Calculated properties

Cs2Rb2ZnAs2 [R-3m] by r2SCAN+rVV10 → rms displacement at 298 K (As, c) 0.158 Å, rms displacement at 298 K (As, perpendicular to c) 0.183 Å
V4Sc2O9 [#13] by r2SCAN+U → rms displacement at 298 K (O, a) 0.070 Å, rms displacement at 298 K (O, b) 0.070 Å, rms displacement at 298 K (O, c) 0.073 Å
GaMnTeO6 [#15] by r2SCAN+U → rms displacement at 298 K (Mn, a) 0.061 Å, rms displacement at 298 K (Mn, b) 0.068 Å, rms displacement at 298 K (Mn, c) 0.064 Å, rms displacement at 298 K (Ga, a) 0.059 Å, rms displacement at 298 K (Ga, b) 0.060 Å, rms displacement at 298 K (Ga, c) 0.081 Å
CoNiMgF6 [#163] by r2SCAN+U → rms displacement at 298 K (F, c) 0.094 Å, rms displacement at 298 K (F, perpendicular to c) 0.089 Å
Cu2CaO4 [#53] by r2SCAN → rms displacement at 298 K (O, a) 0.074 Å, rms displacement at 298 K (O, b) 0.100 Å, rms displacement at 298 K (O, c) 0.093 Å
Co3Ni2O8 [#2] by r2SCAN+U → rms displacement at 298 K (O, a) 0.066 Å, rms displacement at 298 K (O, b) 0.068 Å, rms displacement at 298 K (O, c) 0.069 Å
FeNiSe4 [#14] by r2SCAN → rms displacement at 298 K (Se, a) 0.067 Å, rms displacement at 298 K (Se, b) 0.066 Å, rms displacement at 298 K (Se, c) 0.066 Å
Co4YB4 [#137] by r2SCAN → rms displacement at 298 K (Y, c) 0.057 Å, rms displacement at 298 K (Y, perpendicular to c) 0.061 Å, rms displacement at 298 K (Co, c) 0.061 Å, rms displacement at 298 K (Co, perpendicular to c) 0.062 Å, rms displacement at 298 K (B, c) 0.079 Å, rms displacement at 298 K (B, perpendicular to c) 0.074 Å